Calculated properties

The (Mn_Ga + V_Ga) complex in wurtzite GaN (charge +1, spin 2, about C1 symmetry, nucleus: Ga with 4 N at 1.93 to 1.96 Å, 6.11 Å from the atom with the most spin) was studied in HSE (remark: a state with opposed spins is lower; the ground state is unsure; the isotropic part lacks core polarization), where its ⁶⁹Ga isotropic hyperfine coupling equals -24.7 MHz and its anisotropic part (A∥ − a_iso)/2 of the ⁶⁹Ga hyperfine interaction equals 0.26 MHz.